Calculated properties

At the r2SCAN meta-GGA level, CaSb2SnO6 in R3 (+2.25% shear strain between [1-100] and [0001]) (remark: doubtful) shows a calculated min. direct gap of 3.906 eV.